First-principles data

## HfTa2Pt2S10 in C2/m, +1.5% biaxial strain in the (100) plane
r²SCAN+D3(BJ) results
electronic density of states near the Fermi level (within about 0.4 eV): 0.312 states/eV per atom
strain energy Es: 3.796 meV atom⁻¹
mean biaxial stress (tension positive): 1.929 GPa

## SnHfSSe₃ in P3m1, trigonal
rVV10 results
mean atomic volume: 25.6 Å^3/atom

## CsRbTeF₆ in P3, trigonal
DFT-LDA results
mean atomic volume: 17.4 Å^3/atom

## In₄AsPSb₂ in Cm, monoclinic
DFT (PBEsol) results
incompressibility: 50 GPa

## Hf₂SiGeO₈ in I4̄m2, tetragonal
r2SCAN meta-GGA results
mean atomic volume: 11.2 Å^3/atom

## ZnSiSe3 in R-3
TASK results
reciprocal of the direction-averaged inverse hole effective mass: 0.400 mₑ

## Li₂PbGeS₄ in I4̄2m, tetragonal
rev-vdW-DF2 results
formation energy from the elements: -0.96 eV atom⁻¹

## Hf2RhNiCu2Al2 in P-4m2
SG4 results
mean atomic volume: 14.5 Å^3/atom

## Ni₄SnSiO₈ in F4̄3m, cubic, under 8 GPa
DFT (PBEsol) results
lowest zone-center optical phonon frequency (negative if imaginary): 140.1 cm⁻¹

## Rb₂Ag₂ThS₄ in C2/m, monoclinic, with the lattice vectors of K₂Ag₂ThS₄
DFT (PBEsol) results
remark: without LO-TO splitting
highest phonon wavenumber at q = 0 (without LO–TO splitting): 293 cm⁻¹

## KAuH2 in R-3m
HSE06 hybrid DFT results
ρ: 4.355 g cm⁻³
average nearest-neighbor distance ⟨dNN⟩: 1.924 angstrom
a-axis length: 4.525 angstrom
cell parameter along the c axis: 15.36 angstrom
average of the 6 shortest interatomic distances from the K site: 2.769 angstrom

## Ga₂Al₃ in R3̄m, rhombohedral
DFT (PBEsol) results
intrinsic resistivity at 300 K: 5.2 uOhm cm

## Pb₄Zn₂S₃Se₃ in C2/m, monoclinic
MACE-MPA-0 (machine-learned potential) results
incompressibility: 29 GPa

## Al₂SiS in I4̄2d, tetragonal, ε_[100] = -2%, uniaxial
HSE06 hybrid DFT results
calculated Eg (direct): 2.152 eV

## ZrNbSe₄ in P2/m, monoclinic
optB88-vdW results
electronic density of states near the Fermi level (within about 0.4 eV): 0.483 states/eV per atom

## V₃InC₂ in P6₃/mmc, hexagonal
r²SCAN+rVV10 results
formation energy from the elements: -0.55 eV atom⁻¹